DFT results

Q: What does r²SCAN with HSE06 band edges give for Al replacing Si in La2Si2O7 in C2/m?
A: The unpaired electrons (charge +1) is 0.00, the unpaired electrons (charge 0) is 1 and the unpaired electrons (charge -1) is 0.00.

Q: What does r²SCAN with HSE06 band edges give for a Ti-on-Sr antisite in Sr6TiO8 in Fm-3m (remark: further charges may be stable)?
A: The unpaired electrons (charge +2) is 0.00, the unpaired electrons (charge +1) is 1 and the unpaired electrons (charge 0) is 2.

Task: estimate the r²SCAN with HSE06 band edges result for Zr vacancy in Zr2Pt2GaSb in I-42d.
Answer: unpaired electrons (charge 0) 2, unpaired electrons (charge -3) 1 and unpaired electrons (charge -4) 0.00

Task: estimate the r²SCAN+rVV10 with HSE06 band edges result for Li replacing Ca in Ca8AsP3I4 in R-3m (site multiplicity 18, Wyckoff letter h, frac. coords 0.16 0.84 0.6) (remark: further charges may be stable).
Answer: unpaired electrons (charge 0) 1 and unpaired electrons (charge -1) 0.00

Task: estimate the r²SCAN with HSE06 band edges result for Si replacing vanadium in Ag2VO2(AsO4) in P-1.
Answer: unpaired electrons (charge +1) 0.00, unpaired electrons (charge 0) 1 and unpaired electrons (charge -1) 0.00

Task: estimate the r²SCAN+rVV10 with HSE06 band edges result for Se vacancy in Si2SeS3 in Cm.
Answer: unpaired electrons (charge 0) 0.00 and unpaired electrons (charge -1) 1

Q: What does r²SCAN with HSE06 band edges give for a H interstitial defect in LaV2O6(IO3) in Pbcm (remark: further charges may be stable)?
A: The unpaired electrons (charge +1) is 0.00 and the unpaired electrons (charge 0) is 1.

Task: estimate the r²SCAN with HSE06 band edges result for an O vacancy in tetragonal YNbO4 (remark: further charges may be stable).
Answer: unpaired electrons (charge +2) 0.00, unpaired electrons (charge +1) 1 and unpaired electrons (charge 0) 0.00

Task: estimate the r²SCAN+rVV10 with HSE06 band edges result for a Se-on-In antisite in Zn3In2Se6 in R3 (Wyckoff position 3a (0, 0, 0.16)).
Answer: unpaired electrons (charge +1) 0.00, unpaired electrons (charge 0) 1 and unpaired electrons (charge -1) 0.00

Task: estimate the r²SCAN with HSE06 band edges result for Cl replacing O in ZnC2O4 in P21/c (4e Wyckoff site, (x, y, z) = (0.2, 0.2, 0.82)).
Answer: unpaired electrons (charge +1) 0.00, unpaired electrons (charge 0) 1 and unpaired electrons (charge -1) 0.00

Task: estimate the r²SCAN+rVV10 with HSE06 band edges result for interstitial H in sulvanite-type Cu3VTe4 in P-43m.
Answer: unpaired electrons (charge +1) 0.00, unpaired electrons (charge 0) 1 and unpaired electrons (charge -1) 0.00

Q: What does r²SCAN with HSE06 band edges give for La replacing Ba in Ba3Al4O9 in P-1 (crystallographic site 2i, (x, y, z) = (0.18, 0.56, 0.15)) (remark: further charges may be stable)?
A: The unpaired electrons (charge +1) is 0.00 and the unpaired electrons (charge 0) is 1.

Task: estimate the r²SCAN with HSE06 band edges result for a Ga vacancy in AgMg2GaS4 in I-42m (remark: further charges may be stable).
Answer: unpaired electrons (charge -3) 0.00

Task: estimate the r²SCAN with HSE06 band edges result for a Se self-interstitial in monoclinic Ga2Se3 (remark: further charges may be stable).
Answer: unpaired electrons (charge +2) 0.00, unpaired electrons (charge +1) 1, unpaired electrons (charge 0) 0.00 and unpaired electrons (charge -2) 0.00

Task: estimate the r²SCAN with HSE06 band edges result for a Zr-on-Si antisite in K2ZrSi3O9 in P63/m (remark: further charges may be stable).
Answer: unpaired electrons (charge 0) 0.00, unpaired electrons (charge -1) 1, unpaired electrons (charge -2) 0.00 and unpaired electrons (charge -3) 1

Q: What does r²SCAN with HSE06 band edges give for N replacing O in Sr4RhTaO8 in Cmmm (Wyck. 8o, x/a = 0.25, y/b = 0, z/c = 0.25)?
A: The unpaired electrons (charge +1) is 2, the unpaired electrons (charge 0) is 1 and the unpaired electrons (charge -1) is 0.00.